Calculated properties

amorphous InGaZnO4, Zn atom (bonded to 4 O; 2.78 Å from the defect) at an O vacancy holding two H (charge +2; as one H on metal and a hydroxyl; the missing O was bonded to 1 In, 1 Ga and 1 Zn; nearest metals Zn at 1.9 Å, Ga at 2.0 Å, In at 2.5 Å, Ga at 2.7 Å and Ga at 3.1 Å) | r²SCAN (remark: such values missed their lab check; a learned potential made the glass) | ⁶⁷Zn NQCC (C_Q): -19.3 MHz | η_Q: 0.89